First-principles data

formula  case  method  remark  distance of the departing selenium atom from the attacked germanium atom [Å]  distance of the molecule's oxygen atom from the attacked germanium atom [Å]  d(O_molecule–H_transferred) [Å]  Se(leaving)–H(transferred) distance [Å]
GeSe₂ (amorphous)  reaction Ge-Se + H2O → Ge-OH + H-Se of one molecule with one Ge-Se bond, in the pre-reactive complex for attack at Ge in 4-fold Se coordination, at a typical 2.4 Å bond to a leaving Se that links 2 Ge at an angle of 101°  r2SCAN+rVV10  a learned potential made the glass  2.40  6.85  0.97  6.43